{"compound": "AsF₆Tl", "space_group": "R3̄m", "method": "DFT (PBEsol)", "cell volume per atom [A^3/atom]": 15.9}
{"compound": "ClSeY", "space_group": "Pmmn", "method": "HSE06+D3", "cell volume per atom [A^3/atom]": 29.2}
{"compound": "LaNa₂S₃ScSe", "space_group": "Pm", "method": "r2SCAN+SOC", "cell volume per atom [A^3/atom]": 23.6}
{"compound": "ordered Mg₀.₂₅Cd₀.₇₅S₀.₇₅Se₀.₂₅", "space_group": "P3m1", "system": "at 1 GPa", "method": "DFT (LDA)", "cell volume per atom [A^3/atom]": 23.8}